Calculations on the band of the symmetric Si-C stretch of CH3 bonded to Si (mixed with the symmetric Si-O stretch of O bonded to two Si; one mode per cell) at the reacting site before the step O-SiMe3* + InMe3 → O-InMe2* + SiMe4 (earlier: SiMe3(NMe2) binds at O-H and loses NMe2 as HNMe2) on alpha-cristobalite SiO₂ (101) surface carrying 4.9 × 10¹⁴ single silanols/cm² (cell covering 1.6 square nanometres) with r2SCAN+rVV10 yield a mean bond length ⟨r⟩ of the stretching bonds of 1.860 Å and a Cartesian IFC between the bonded atoms in the bond direction of 15.3 eV/Å².